## Ta<sub>3</sub>TiGe<sub>2</sub>C<sub>2</sub> (No. 156)
DFT (r2SCAN) results
small-sphere absorption in water over the 400–700 nm range: 14 μm²/μm³
small-sphere absorption in water over the 700–1350 nm range: 5.1 μm²/μm³

## Pt<sub>7</sub>CaSb<sub>2</sub>P<sub>2</sub> (No. 139)
DFT (r2SCAN) results
small-sphere absorption in water over the 400–700 nm range: 13 μm²/μm³
small-sphere absorption in water over the 700–1350 nm range: 4.3 μm²/μm³

## ReFrF<sub>6</sub> (No. 166)
DFT (r2SCAN) results
electron eff. mass (ab plane): 15 m₀
electron effective mass m<sub>e</sub>* along the c direction: 16 m₀

## PrCe<sub>2</sub>Na<sub>3</sub>S<sub>6</sub> (No. 12)
hybrid DFT (HSE06) results
remark: 4f levels left out
theoretical electronic band gap: 2.84 eV